Q: What does r2SCAN give for ZnCd3Se2STe (space group No. 6)?
A: The energy of mixing from Cd4Se2STe and Zn4Se2STe in the Pmm2 structure is 7.280 meV/atom.